monoclinic K2PdBr4Cl2 (C2/m)
functional: r²SCAN+rVV10
average volume per atom: 27.7 A^3/atom

Sc2AuZn16 (R3m)
functional: r²SCAN
average volume per atom: 15.1 A^3/atom

Li2Zr2Pt2GaAl (P-4m2)
functional: r²SCAN
average volume per atom: 15.8 A^3/atom

Tl2InPaF8 (I-4m2)
functional: r²SCAN
average volume per atom: 19.2 A^3/atom

tetragonal ScZr2In (I4/mmm)
functional: r²SCAN
average volume per atom: 22.5 A^3/atom

tetragonal La2Pt4GaAl3 (P-4m2)
functional: r²SCAN
average volume per atom: 19.5 A^3/atom

tetragonal YMgBi2 (P4/nmm)
functional: r²SCAN+rVV10
average volume per atom: 27.6 A^3/atom

tetragonal UPt2Ge2 (P4/nmm)
functional: r²SCAN
average volume per atom: 18.8 A^3/atom

rhombohedral NaGa(CO3)2 (R-3)
functional: r²SCAN
average volume per atom: 10.1 A^3/atom

tetragonal Nb5Mo4Ir (P4/mmm)
functional: r²SCAN
average volume per atom: 16.6 A^3/atom

monoclinic Ca3La2Sb3O14 (C2/m)
functional: r²SCAN
average volume per atom: 13.7 A^3/atom

monoclinic Y6Sb2TeSe3 (C2/m)
functional: r²SCAN+rVV10
average volume per atom: 26.4 A^3/atom